At the PBEsol with the coupling to phonons level, AlCuSi in F-43m shows an electronic heat capacity coefficient γel of 2.19 mJ/(mol K²).